Si dangling bond (backed by three N) near the interface of SiO2 on Si3N4, 6.8 Å into the amorphous Si3N4 from interface 1
functional: HISS
remark: one site in one model; a lower state of another sort isn't counted; the same calculation in HSE06 missed its lab check
(+1/-1) charge transition level above the VBM of amorphous Si3N4: 4.06 eV